Sb substituting for Si at the coincidence interface of tetragonal MoSi2(110) with N-terminated TiN(111), area per solute 0.71 nm², supercell with 4:9 surface cells, rotation angle 0.1°, in-plane strains in TiN of 0.9% and 0.6% by r2SCAN meta-GGA (remark: not checked against measurements; an idealized interface, with no sites tried inside the TiN) → min E_seg vs. substitutional solute in bulk MoSi2 (E_seg < 0: segregation favored) -1.77 eV
Mn replacing Si at the coincidence interface between tetragonal MoSi2 (110) and β-phase Si3N4 (0001), substitution at the most open Si site, coverage one solute per 0.53 nm², 3 and 1 surface cells matched, relative rotation 29.9°, Si3N4 strained 3.1% and 2.8% by r2SCAN meta-GGA (remark: not checked against measurements; an idealized interface, with no sites tried inside the Si3N4) → segregation energy relative to a substitutional site in bulk MoSi2 (negative = favorable segregation) -0.09 eV